Simulation summary

Calculations on an O atom (neighbours Ga at 1.77 Å (which has 4 O), Ga at 1.85 Å (4 O), Zn at 2.01 Å (4 O); 3.07 Å from the defect) at an O vacancy holding one H (charge +1; as H on metal; the missing O was bonded to 2 Ga and 1 Zn; nearest metals Ga at 1.8 Å, Zn at 1.8 Å, Ga at 2.9 Å, Zn at 3.8 Å and Ga at 3.9 Å) in am-InGaZnO<sub>4</sub> with HSE06 on r²SCAN geometries (remark: such values missed their lab check; a learned potential made the glass) yield a ¹⁷O NMR quadrupolar coupling parameter C_Q of 5.20 MHz and an EFG tensor asymmetry of 0.39.